First-principles data

Ag3BiCl7 (Cm), (100) surface by r2SCAN+rVV10 (remark: may be polar) => surface energy 0.2 J/m²
(0 4 1) orthorhombic La4Mn3CuSi4B12 surface (#21) by r²SCAN => surface energy 1.6 J/m²
(2 1 0) cubic gallium selenide surface (#205) by r2SCAN+rVV10 (remark: perhaps lowered by a distortion) => surface energy 0.3 J/m²
TiAs (P63/mmc), (10-12) surface by GGA-PBEsol => surface energy 1.5 J/m²
Y2ZrBi2Se (P63/mmc), (20-21) surface by r²SCAN (remark: perhaps lowered by a distortion) => surface energy 0.9 J/m²
(01-15) rhombohedral Ag2GaIO6 surface (#148) by r2SCAN+rVV10 => surface energy 0.9 J/m²
(11-20) hexagonal Co2TiIn surface (#194) by r²SCAN => surface energy 1.9 J/m²
(1 1 2) monoclinic bismuth indate surface (#15) by r²SCAN => surface energy 0.9 J/m²